Calculated properties

Within HSE06 ΔSCF on r²SCAN+rVV10 geometries, an F atom (bonded to C; F-C 1.34 Å; one of 3 alike) of intact adsorbed hexafluoroacetylacetone (enol) on bare a-InGaZnO4 (adsorbate coverage of 0.86 per nm²) (remark: its lab check passed, but had no case like this; one small patch, and a learned potential made the glass; at best metastable, as a reacted form is lower; a bond of the surface opens) is found to have a F 1s BE (vs. E_vac of the adsorbate-free surface, one-point calibration to experiment) of 693.64 eV. Within DFT (r2SCAN), Mg-substituted polar orthorhombic ZrO2 with Mg on 3.12% of cation sites and 1.56% of the O sites vacant to compensate it ((001) film with εxx = εyy = +3% in the film plane, one quasirandom Zr31MgO63 supercell, monodomain, index 1 for the long axis, index 3 for the polarization direction relative to fluorite) (remark: not checked against measurements) is found to have an elastic stiffness constant C11 of 100 GPa, an elastic stiffness constant C22 of 313 GPa, an elastic stiffness constant C33 of 321 GPa, an elastic stiffness constant C23 of 91 GPa, an elastic stiffness constant C13 of 24 GPa and an elastic stiffness constant C12 of -1 GPa.